Computed values

amorphous In-Ga-Zn oxide (In:Ga:Zn = 1:2:1), Ga atom (neighbours O at 1.83, 1.84 and 1.84 Å; H at 1.60 Å; nearest metal Zn at 2.93 Å; 1.6 Å from the defect) at an O vacancy holding two H (charge 0; as two H on metals; the missing O was bonded to 2 Ga and 1 Zn; nearest metals Zn at 1.7 Å, Ga at 1.9 Å, Ga at 2.1 Å, Ga at 3.1 Å and Zn at 3.3 Å) by LAK ΔSCF on r2SCAN geometries (remark: not checked against measurements; a learned potential made the glass) -> Ga 2p BE shift vs. mean Ga BE of the defect-free film 0.22 eV
amorphous mixed oxide of indium, gallium and zinc in the atomic proportions 2:3:1, Ga atom (neighbours O at 1.80, 1.84, 1.86 and 1.86 Å; nearest metal Ga at 2.96 Å), pristine structure from quench run 7 by HSE06 ΔSCF on r2SCAN geometries (remark: not checked against measurements; a learned potential made the glass) -> Ga 2p BE shift vs. mean Ga BE of the defect-free film -0.25 eV
amorphous Ga-Zn oxide (Ga:Zn = 5:1), Ga atom (with a share of the trapped electrons; neighbours O at 1.90, 1.90 and 2.05 Å; nearest metal Ga at 2.55 Å; 1.69 Å from the defect) at an O vacancy (charge 0; the missing O was bonded to 3 Ga; nearest metals Ga at 1.5 Å, Ga at 1.7 Å, Ga at 2.9 Å, Ga at 3.0 Å and Zn at 3.5 Å) by r2SCAN ΔSCF (remark: not checked against measurements; a learned potential made the glass) -> Ga 2p BE shift vs. mean Ga BE of the defect-free film -0.52 eV
amorphous ternary oxide containing gallium and zinc in a mole ratio of 2 to 1, Ga atom (neighbours O at 1.79, 1.84, 1.86 and 1.92 Å; nearest metal Ga at 2.86 Å; 3.55 Å from the defect) at an O vacancy (charge +2; the missing O was bonded to 3 Ga; nearest metals Ga at 2.0 Å, Ga at 2.5 Å, Ga at 3.1 Å, Ga at 3.5 Å and Ga at 3.5 Å) by r2SCAN ΔSCF (remark: not checked against measurements; a learned potential made the glass; without the cell's charged background, about 0.2 eV higher per unit of positive charge) -> Ga 2p BE shift vs. mean Ga BE of the defect-free film 0.10 eV